{"formula": "trigonal GST-147", "xc": "HSE06", "calculated maximum gap around the Fermi energy [eV]": 0.449, "calculated energy gap between occupied and unoccupied states [eV]": 0.449, "lab value": "GeSb4Te7 (amorphous): optical gap = 0.5 eV (film, optical transmission)"}
{"formula": "LiKS", "case": "(100) film, ca. 13 Å thick, outermost potassium exchanged for sodium", "xc": "HISS+SOC", "ionization potential (IP) [eV]": 5.61}
{"formula": "Sn2NiY6", "sg": "P-62m", "case": "Ge substitutional on Sn (GeSn), site fraction 1/6", "xc": "TM", "remark": "doubtful: it includes the strain energy of another functional's geometry", "substitution energy [eV]": 0.14}
{"formula": "Zn2Pd5Mg", "sg": "I4/mmm", "case": "neutral Mg-site vacancy (VMg), 32 atoms per supercell, pure elements as reference", "xc": "PBEsol", "defect formation energy [eV]": 3.60}
{"formula": "Zr2CrZn", "sg": "P4/mmm", "case": "(110) surface, 9.2 Å film", "xc": "r2SCAN", "remark": "doubtful: the reference from which the result counts may be unsound", "surface formation energy [J m-2]": 1.34}
{"formula": "Pb3MgS3Se", "sg": "R3m", "case": "neutral Mg-on-Pb antisite defect (MgPb) (site 1 of 3), 32 atoms per supercell, pure elements as reference", "xc": "MACE-MPA-0 (machine-learned potential)", "defect formation energy [eV]": -1.24}
{"formula": "fluorite-type In2Au", "case": "Gd substitutional on In (GdIn), site fraction 1/16", "xc": "r2SCAN", "remark": "doubtful", "density of electronic states g(E) within roughly 0.4 eV on either side of the Fermi level [states/eV per atom]": 0.343}
{"formula": "SiO2", "sg": "P-1", "xc": "HSE06", "calculated maximum gap around the Fermi energy [eV]": 7.787, "calculated energy gap between occupied and unoccupied states [eV]": 7.787, "lab value": "SiO2 (phase not stated): band gap = 9.0 eV (indirect)"}
{"formula": "Ta14WMo", "sg": "P4/mmm", "case": "neutral W-on-Ta antisite (site 4 of 5), 32-atom cell", "xc": "r2SCAN", "average nearest-neighbor outward relaxation at the defect site [Å]": -0.041, "largest displacement of a host atom [Å]": 0.042}
{"formula": "rock-salt InSe", "sg": "Fm-3m", "xc": "r2SCAN", "a [Å]": 5.864}
{"formula": "In4Cu3Ni5", "sg": "P2/m", "case": "neutral Cu-site vacancy (VCu) (next to 2 Cu, 4 In and 6 Ni), 24-atom host supercell", "xc": "r2SCAN", "average nearest-neighbor outward relaxation at the defect site [Å]": 0.012, "largest displacement of a host atom [Å]": 0.154}
{"formula": "RuSc2MgC", "sg": "P4/mmm", "xc": "HSE06", "density of electronic states g(E) within roughly 0.4 eV on either side of the Fermi level [states/eV per atom]": 0.233}
{"formula": "NbZr2HfN4", "sg": "P4/mmm", "case": "Bi substitutional on Zr (BiZr), site fraction 1/8", "xc": "PBEsol", "density of electronic states g(E) within roughly 0.4 eV on either side of the Fermi level [states/eV per atom]": 0.343}
{"formula": "Pb2STe", "sg": "P1", "case": "P substituting for S (site 2 of 3), 1 in 6", "xc": "r2SCAN", "substitution energy [eV]": 1.90}
{"formula": "MgScZr2", "sg": "P4mm", "case": "(110) surface, 4.5 Å film", "xc": "PBEsol", "work function Φ [eV]": 3.60}
{"formula": "ordered Sn0.5Ge0.5Se2", "sg": "P-42c", "xc": "PET-OMAD-S (machine-learned potential)", "C44 [GPa]": 18.43, "Voigt-Reuss-Hill Poisson ratio ν_VRH": 0.300, "longitudinal wave velocity of the polycrystalline aggregate [km s⁻¹]": 2.686, "polycrystalline shear wave velocity [km s⁻¹]": 1.436, "Debye temperature (elastic) [K]": 157.3}